First-principles data

| formula | functional | remark | result |
|---|---|---|---|
| LiCl(100) (Fm-3m)/BiGaO3(100) (Pcca) | r2SCAN+rVV10 | - | W_sep 0.540 J/m2; shortest film–substrate distance 1.94 Å; interfacial dipole 0.835 eV |
| NaI(100) (Fm-3m)/In2O3(100) (Ia-3) | r2SCAN+rVV10 | - | W_sep 0.699 J/m2; shortest film–substrate distance 2.12 Å; interfacial dipole -0.817 eV |
| SrF2(110) (Fm-3m)/BaHfN2(001) (P4/nmm), fit 2 | r2SCAN+rVV10 | - | W_sep 0.446 J/m2; shortest film–substrate distance 2.89 Å; interfacial dipole -0.113 eV |
| ScAlO3(100) (Pnma)/Sr4As2O(001) (I4/mmm) | r2SCAN+rVV10 | - | W_sep 1.25 J/m2; shortest film–substrate distance 2.38 Å; interfacial dipole 0.793 eV |
| Pt(100) (Fm-3m)/PbClF(001) (P4/nmm) | r2SCAN+rVV10 | this method failed a lab check: work of separation | W_sep 0.935 J/m2 |
| CaTe(100) (Fm-3m)/Te(10-10) (P3121) | r2SCAN+rVV10 | - | W_sep 0.355 J/m2; shortest film–substrate distance 3.34 Å; interfacial dipole -0.215 eV |
| MnGa(110) (P4/mmm)/AlP(110) (F-43m), fit 2 | r2SCAN+rVV10 | this method failed a lab check: work of separation | W_sep 1.51 J/m2 |
| AuSn4(010) (Ccce)/HfO2(11-1) (P21/c) | r2SCAN+rVV10 | this method failed a lab check: work of separation | W_sep 0.582 J/m2 |
| KF(100) (Fm-3m)/GaN(11-20) (P63mc) | r2SCAN+rVV10 | - | W_sep 0.910 J/m2; shortest film–substrate distance 2.26 Å; interfacial dipole -3.81 eV |
| NaF(100) (Fm-3m)/BeO(11-20) (P63mc) | r2SCAN+rVV10 | - | W_sep 1.05 J/m2; shortest film–substrate distance 1.81 Å; interfacial dipole -3.17 eV |
| RuAl(110) on top of LaScO3(100) | r2SCAN+rVV10 | this method failed a lab check: a work of adhesion's change between two substrates | W_sep 1.44 J/m2; work of adhesion (limited to the metal's work of cohesion) 1.44 J/m2; contact angle 118 deg |
| C2/m Al2O3(100) on P21/c La2Si2O7(001) | r2SCAN+rVV10 | - | W_sep 1.09 J/m2; shortest film–substrate distance 1.84 Å; interfacial dipole 0.809 eV |
| PdCoO2(0001) (R-3m)/Ti3AlC(111) (Pm-3m), fit 4 | r2SCAN+rVV10 | - | W_sep 6.22 J/m2; shortest film–substrate distance 2.29 Å; work function of PdCoO2 minus that of Ti3AlC 0.0127 eV |
| LiCl(100) (Fm-3m)/Si3Ge(110) (P-4m2) [diamond structure (100)] | r2SCAN+rVV10 | - | W_sep 0.135 J/m2; shortest film–substrate distance 2.84 Å; interfacial dipole -0.723 eV |
| GeO2(100) (P42/mnm)/BaS(100) (Fm-3m) | r2SCAN+rVV10 | - | W_sep 0.598 J/m2; shortest film–substrate distance 2.74 Å; interfacial dipole 1.62 eV |
| P4/nmm LaOBr(001) on I4mm Pb2ZrTiO6(110) [perovskite (100)] | r2SCAN+rVV10 | - | W_sep 0.466 J/m2; shortest film–substrate distance 2.94 Å; interfacial dipole -0.729 eV |